DFT results

Within DFT (PBEsol), the band of the Mo-O stretch of O bonded to Hf and Mo (one mode per cell) at the reacting site before the step O-H* + O-MoO2Cl* → (O)2MoO2* + HCl (earlier: MoO2Cl2 binds at O-H and loses Cl as HCl) on hydroxylated m-HfO₂(001) surface at a bridging OH coverage of 7.6 nm⁻² (1.1 nm² cell) (remark: such values missed their lab check in r2SCAN+rVV10) is found to have a harmonic vibrational wavenumber ν̃ of 863 cm-1. The band of the Si-N stretch of NH bonded to Hf and Si (one mode per cell) at the reacting site after the step N-H* + Hf(NEtMe)4 → N-Hf(NEtMe)3* + HNEtMe on NH₂-functionalized (101) face of α-cristobalite SiO₂ (4.9 groups/nm²) (1.6 nm² cell) was studied in rev-vdW-DF2 (remark: such values missed their lab check in r2SCAN+rVV10; one of several forms of this termination; the product may have lower forms), where its harmonic vibrational wavenumber ν̃ equals 912 cm-1. The band of the bend of CH bonded to C and Si (the higher in wavenumber of 2 such; one mode per cell) at the reacting site after the step C2H2(g) → C2H2* (at the two atoms of one dimer (bare Si and bare Si)) on otherwise H-terminated Si(001)-2×1 (2.4 nm² cell) was studied in DFT (PBEsol) (remark: the product may have lower forms), where its harmonic vibrational wavenumber ν̃ equals 1194 cm-1. Within DFT (PBEsol), the band of the twist of CH2 bonded to C and N (the higher in wavenumber of 2 such; one mode per cell) at the reacting site before the step N-Hf(NH2)(NEtMe)2* + NH3 → N-Hf(NH2)2(NEtMe)* + HNEtMe (earlier: Hf(NEtMe)4 binds at N-H and loses NEtMe as HNEtMe, then NH3 replaces the grafted group's NEtMe with NH2, releasing HNEtMe) on β-Si₃N₄(0001) functionalized with NH₂ at 6.0/nm² and NH at 6.0/nm² (1.5 nm² cell) (remark: such values missed their lab check in r2SCAN+rVV10) is found to have a harmonic vibrational wavenumber ν̃ of 1277 cm-1.